## CsBe2I5 in C2
GAM results
atomic volume: 42 Å³/atom